First-principles data

bare Ge(100) p(2×2) surface with tilted dimers, O atom (bonded to 2 O) of intact adsorbed O3, coverage 0.78 per nm² by HSE06 ΔSCF on r²SCAN+rVV10 geometries (remark: not checked against measurements; at best metastable, as a reacted form is lower; less sure, as electrons probably drifted into a level that the hole pulls down) -> ΔBE(O 1s) relative to the O atom bonded to 2 O atoms in O$_3$(g) -9.51 eV
C (space group Fd$\bar{3}$m), Al_C at the 30° Shockley partial, Burgers vector 1/6⟨112⟩, line along ⟨110⟩, glide plane (111), core structure: glide set, with its core atoms paired along the line, one defect per 10.1 Å of line by HSE06 on r²SCAN geometries (remark: not checked against measurements) -> stable q (core site, E$_F$ − E$_V$ = E$_g$/2) -1 e, equilibrium charge state q in the bulk for E$_F$ = E$_{VBM}$ + E$_g$/2 -1 e, (+1/0) transition level above the bulk valence band maximum for the defect at the dislocation core 0.51 eV, (0/-1) transition level above the bulk valence band maximum for the defect at the dislocation core 1.29 eV, ε(+1/0) − E$_{VBM}$ in the bulk 0.08 eV, ε(0/-1) − E$_{VBM}$ in the bulk 0.92 eV